Task: estimate the harmonic transition-state theory on rev-vdW-DF2 result for AlH(CH$_{3}$)$_{2}$Br(ads) → AlH(CH$_{3}$)$_{2}$(ads) + Br(ads) on Al-terminated Al$_{3}$Ta(110) (remark: this method missed its lab check on barriers; the barrier may be too low, as DFT didn't follow the whole path).
Answer: log10(k$_{f}$/s⁻¹) at 200 °C 6.5, log10(k$_{f}$/s⁻¹) at 300 °C 7.4, log10(k$_{f}$/s⁻¹) at 400 °C 8.0 and log10 of the reverse rate coefficient in s⁻¹ per surface site at 300 °C, for unit coverages of the reacting species 5.9

Q: What does r2SCAN+rVV10//rev-vdW-DF2 give for NH on NH-precovered Ir(111) (precoverage 7.8 nm⁻²) (1.03 nm² cell) (remark: the same calculation in rev-vdW-DF2 missed its lab check on clean surfaces)?
A: The ΔE$_{f}$ [NH$_{3}$(g)/H$_{2}$(g) reference] is 0.98 eV and the E$_{ads}$ − E$_{ads}$(clean surface), positive if weaker is 1.22 eV.

Q: What does r2SCAN+rVV10 give for HfO$_{2}$:Ca (3.12 cat%) in the monoclinic P21/c phase with compensating V_O on 1.56% of sites (clamped to the polar phase's (111) plane at -2% biaxial strain, in its own lowest orientation, one quasi-random Hf31CaO63 cell) (remark: the monoclinic phase is strongly distorted)?
A: The volume/cation is 34.21 Å3 and the average biaxial film stress σ$_{f}$ (compressive negative) is -3.4 GPa.

Q: What does HSE06 on r2SCAN+rVV10 geometries give for the (21$\bar{3}$0) 180° domain wall in wurtzite AgI (an IDB* with a kink every 2½ cells, whose step moves those kinks, at +3% biaxial strain across the polar axis) (remark: not checked against measurements; small changes of the gap are unreliable)?
A: The calculated electronic band gap (of a single domain, on the supercell's k-mesh) is 2.6 eV, the calculated electronic band gap (with the walls, on the supercell's k-mesh) is 2.5 eV, the valence band maximum referenced to the monodomain VBM is -0.01 eV and the conduction band offset relative to a single domain is -0.06 eV.

Q: What does r2SCAN on r2SCAN+rVV10 geometries give for the reaction Si-H + H2S → Si-SH + H2 of one molecule with one Si-H bond in amorphous hydrogenated silicon nitride (SiN:H) with 20 atomic percent hydrogen (simulation cell Si$_{44}$N$_{62}$H$_{26}$) (at one 1.47 Å bond picked for a low transition state, with the attacked Si bonded to 1 H and 3 N, and the leaving H to 1 Si) (remark: the same calculation in r2SCAN+rVV10 missed its lab check on reaction energies; the glass is a bond-switching model)?
A: The reaction energy (relative to the gas-phase molecule and pristine glass, by-product in the gas phase, negative if exothermic) is 0.35 eV.

Task: estimate the CCSD(T)//ωB97X-D3(BJ) result for the exchange reaction MoO$_{2}$Cl$_{2}$(g) + SiH$_{3}$N(CH$_{3}$)$_{2}$(g) → MoO$_{2}$(N(CH$_{3}$)$_{2}$)Cl(g) + SiH$_{3}$Cl(g) (remark: not checked against measurements).
Answer: 298 K reaction enthalpy -33.2 kJ mol⁻¹

Task: estimate the rev-vdW-DF2 result for an ordered monolayer of the phosphonic acid C12H27O3P (R-PO(OH)2 → RPO3H* + H*, R = dodecyl, H* on a surface anion) on pristine (101) face of TiO$_{2}$ in the anatase structure (2.58 molecules per nm², 1 per cell) (remark: not checked against measurements).
Answer: energy of reaction per attached molecule starting from the unfunctionalised substrate and the gas (negative if downhill) -3.13 eV and area-normalized reaction energy with respect to the uncoated substrate and the vapor (negative values favorable) -8.1 eV/nm²

Task: estimate the ωB97X-D3(BJ) result for gaseous WH(OH)F4.
Answer: total dipole moment 1.68 D

Q: What does HSE06 (relaxed in HSE06) give for N_O in amorphous In-Ga-Zn-O (In:Ga:Zn = 2:1:3) (at an O site originally bonded to Zn at 1.98 Å, Zn at 2.02 Å, In at 2.07 Å, In at 2.23 Å) (remark: a learned potential made the glass; not checked against measurements, and a related check on crystals missed; one site in one model)?
A: The donor level (0/+) below E$_{c}$ is 1.01 eV, the acceptor level (-/0) below E$_{c}$ is 0.97 eV, the transition level (-/+) above E$_{v}$ is 1.34 eV, the donor level (0/+) above E$_{v}$ is 1.32 eV and the acceptor level (-/0) above E$_{v}$ is 1.35 eV.

Q: What does rev-vdW-DF2 give for the reaction cyclo[C(CH2CH3)(SiCl2)CHCHCHCH]* → cyclo[C(CH2CH3)(SiCl)CHCHCHCH]* + Cl* on Si-terminated NiSi2(111)?
A: The Si–Cl distance in the transition state, breaking bond is 2.40 Å, the imaginary frequency of the transition state (magnitude, rigid slab) is 59 cm⁻¹, the q$_{Bader}$(ads) at the TS is -1.17 e and the ZPE correction to E$_{a}$,fwd is -0.03 eV.

Task: estimate the hybrid DFT (HSE06) result for W on Cd's site in wurtzite CdS in P63mc.
Answer: d$_{NN}$(W–S) at q = +3 2.25 Å, magnitude of the W displacement from its lattice site for defect charge +3 0.02 Å, d$_{NN}$(W–S) at q = +2 2.32 Å, magnitude of the W displacement from its lattice site for defect charge +2 0.02 Å, d$_{NN}$(W–S) at q = +1 2.37 Å and magnitude of the W displacement from its lattice site for defect charge +1 0.12 Å

Q: What does ωB97M-V//ωB97X-D3(BJ) give for gaseous ReCl3 (name: rhenium trichloride)?
A: The ΔE$_{relax}$ (cation, neutral geometry → cation geometry) is -0.67 eV.

Task: estimate the transition-state theory on HSE06-D3(BJ)//r2SCAN+rVV10 result for the reaction O-H* + Ru(tmm)(CO)3 → O-Ru(CO)3(tmm·H)* (Ru(tmm)(CO)3 = tricarbonyl(trimethylenemethane)ruthenium) at a full inhibitor layer of aniline (bound by aniline + OH* → C6H6N* + H2O; 2.3 per nm²) on hydroxylated m-ZrO$_{2}$($\bar{1}$11) surface (4.5 bridging OH/nm²) (1.33 nm² cell, gas at 10 Pa) (remark: not checked against measurements; from a constrained structure, not a true saddle; the true top may be higher; with estimated vibrations).
Answer: log10 of the rate constant from the adsorbed state in s⁻¹ at 250 °C -4.7

Q: What does scalar-relativistic Hartree-Fock give for an isolated S⁰–I⁰ atom pair (lowest electronic state found, head-on collision, by centre-of-mass energy) (remark: not checked against measurements)?
A: The apsis of the collision at 1000 eV is 0.585 Å and the apsis of the collision at 3000 eV is 0.3919 Å.

Q: What does RPBE give for complex of one Si atom on an Ta site and one Ta vacancy in Ta$_{2}$Si in I4/mcm, No. 140 (remark: the same calculation in r2SCAN missed its lab check on diffusion in compounds)?
A: The defect formation energy (effective), E$_{f}$^eff, for the on-stoichiometry crystal at 300 °C is 4.16 eV.

Task: estimate the DFT (PBEsol) result for lutetium-doped wurtzite Ga$_{0.75}$Sc$_{0.25}$N (8.33% of cation sites) (stress-free, one quasi-random Ga32Sc12Lu4N48 cell, single domain) (remark: not checked against measurements).
Answer: elastic stiffness constant C$_{11}$ 265 GPa, elastic stiffness constant C$_{12}$ 136 GPa, elastic stiffness constant C$_{13}$ 118 GPa, elastic stiffness constant C$_{33}$ 214 GPa and elastic stiffness constant C$_{44}$ 72 GPa

Q: What does rev-vdW-DF2//r2SCAN+rVV10 give for the etch step *ReBr + *Br → ReBr2(g) (the Re is an adatom, and takes Br from the terrace) on Re(0001) with 3.8 Br per nm² on its terrace (1.05 nm² cell) (remark: not checked against measurements)?
A: The energy of reaction to the adsorbed products, desorption energy not included is 0.36 eV and the reaction energy to the adsorbed product in its most stable configuration found is -0.09 eV.

Task: estimate the r2SCAN+rVV10 result for Pbcn-phase HfO$_{2}$ with Er substituting 6.25% of the cations, compensated by O vacancies at 1.56% of O sites (stress-free, one quasi-random Hf30Er2O63 cell).
Answer: effective coordination number of erbium 5.4, average bond length of Er 2.212 Å, effective coordination number of hafnium 5.7, average bond length of Hf 2.078 Å, effective coordination number of oxygen 2.9 and average bond length of O 2.084 Å

Task: estimate the ωB97X-D3(BJ) result for Rh(acac) + H$_{2}$ → RhH$_{2}$(acac) (oxidative addition, gas phase) (acac: acetylacetonate) (remark: a species has a lower, rearranged form).
Answer: partial charge on the product's rhodium atom (Hirshfeld scheme) 0.31 e

Q: What does LAK give for L12 InMg$_{3}$ (r2SCAN structure)?
A: The ρ₀λ product (constant mean free path approximation) is 9.58 ×10⁻¹⁶ Ω m².

Q: What does transition-state theory on r2SCAN+rVV10 give for RuO4 adsorbed on a full inhibitor layer of benzenethiol (bound by PhSH → C6H5* + S* + ½ H2; 1.9 per nm²) on Ru(0001) (clean surface) (1.57 nm² cell, gas at 10 Pa) (remark: not checked against measurements; the inhibitors move aside, over an unknown barrier; with estimated vibrations)?
A: The log10(θ) at adsorption-desorption equilibrium for the intact molecule, 250 °C, reactions ignored is 0.0.

Q: What does HSE06-D3(BJ)//r2SCAN+rVV10 give for the reaction In (adatom) + Ga (top layer) → In (top layer) + Ga (adatom) (incorporation of an adatom) on clean GaN(11-20) (1.14 nm² cell) (remark: not checked against measurements; includes a rearrangement of the surface)?
A: The E$_{inc}$ (negative = favorable) is 1.12 eV.

Task: estimate the rev-vdW-DF2//r2SCAN+rVV10 result for SiH2(NEt2)2 adsorbed on amorphous InGaZnO4 with 6.9 OH per nm² (coverage 0.43 per nm², intact) (remark: not checked against measurements; one small patch, and a learned potential made the glass; the surface is metastable, as it has a lower form; at best metastable, as a reacted form is lower in r2SCAN+rVV10; a bond of the surface opens).
Answer: ΔE$_{ads}$ (negative means binding) -1.42 eV

Task: estimate the RPBE + harmonic transition-state theory on rescaled r2SCAN geometries and vibrations result for Cl migration by the interstitial mechanism in OsAl in Pm-3m (under 1 bar of Cl2, as if the solution stayed dilute and no compound formed) (remark: not checked against measurements; the small cell strains the saddle, raising its energy; the barrier differs much at the rougher settings that chose the path).
Answer: common logarithm of the permeability coefficient in atoms per metre per second at 100 °C -76.8, common logarithm of the permeability coefficient in atoms per metre per second at 400 °C -34.7 and common logarithm of the permeability coefficient in atoms per metre per second at 800 °C -15.1